Calculated properties

formula	symmetry	method	screening parameter μ [Å⁻¹]
orthorhombic BeSiO3	C222	a fit to the RPA's screening (on r2SCAN's bands)	1.50
monoclinic BiAsO3	Cc	a fit to the RPA's screening (on r2SCAN's bands)	1.31
α-Bi2O3	-	a fit to the RPA's screening (on r2SCAN's bands)	1.30
bixbyite Al2O3	Ia-3	a fit to the RPA's screening (on r2SCAN's bands)	1.48
rhombohedral MgGa3ZrN5	R3m	a fit to the RPA's screening (on r2SCAN's bands)	1.39
Cs2WO4	C2/m	a fit to the RPA's screening (on r2SCAN's bands)	1.29
InAlP2	I-42d	a fit to the RPA's screening (on r2SCAN's bands)	1.21
NaCuMgSiS4	Pc	a fit to the RPA's screening (on r2SCAN's bands)	1.22